DFT results

* MoTaN [P4/nmm], iron dopant on a molybdenum site, 1-in-8 replacement: DFT-LDA (remark: doubtful: it includes the strain energy of another functional's geometry) ΔE_sub 0.49 eV
* Cd6SeTe5 [P1], neutral O interstitial, 24-atom cell, from the pure elements: r2SCAN+D3(BJ) ΔEf -0.15 eV
* Al₃In₂P₂As₃ [Imm2]: r2SCAN+D4 calculated Eg^dir 1.477 eV
* CrMnF₅ [C2/c], gallium dopant on a manganese site, 1-in-4 replacement: r²SCAN (remark: doubtful: the result may have an error that comes from the set-up or the analysis) ⟨d⟩ from the doped site to its 7 NNs 2.101 Å
* GaIn₅Mg₄ [P4/mmm], germanium dopant on a gallium site, 1-in-4 replacement: GGA-PBEsol density of states within about 0.4 eV of the Fermi energy 0.379 states/eV per atom
* FeRu₃Sc₄ [I4/mmm], (100) surface plane, t_film = 11.2 Å: r2SCAN+rVV10 work function Φ 4.10 eV
* Zn₄Cd₄Se₇Te [Pm]: HISS calculated max. energy gap near EF 1.902 eV, calculated gap between the highest occupied and lowest unoccupied levels 1.902 eV
* NbTe3 [Cmcm], sheet, 2 layers: DFT-LDA work function Φ 5.11 eV
* Ni₂Pd₂Fe₃ [P1̄]: GGA-PBEsol magnetic moment per atom 1.45 μB/atom
* SnPdSe₃ [C2/m], aluminum dopant on a palladium site, 1-in-6 replacement: DFT-LDA (remark: doubtful: it includes the strain energy of another functional's geometry) ΔE_sub -0.42 eV
* Mg2SeTe [R3m], Bi substituting for Se, 1 in 16: optPBE-vdW calculated max. energy gap near EF 1.091 eV, calculated gap between the highest occupied and lowest unoccupied levels 0.451 eV
* Zn₄CdSSe₄ [I4̄m2]: HSE12 calculated Eg^dir 2.478 eV, hole effective mass (harmonic mean over directions) 0.351 mₑ
* W₂TaB₄ [Immm]: r²SCAN ΔEf -0.51 eV per atom
* In3Ga3P4Sb2 [P1]: r2SCAN+D3(BJ)-ATM+SOC density of states within about 0.4 eV of the Fermi energy 0.042 states/eV per atom
* silver aluminium oxide (AgAlO₂) [Pna2₁], (100) surface plane, t_film = 13.4 Å: rev-vdW-DF2 conduction band minimum below the vacuum level 4.93 eV
* ZnMg₃CdO₅ [P1]: r²SCAN photon energy at which the absorption coefficient reaches 10 μm⁻¹ 3.553 eV, spectral reflectance at 589 nm 10.64 %, refractive index at 589 nm 1.968, k at 589 nm 0.001, refractive index at 193 nm 1.974, k at 193 nm 0.308